Formula  Symmetry  Functional  Remark  Adsorption energy of N by RPBE [eV]
hexagonal Zr4GaN2  No. 194  RPBE  −2.08 eV on another face  -2.43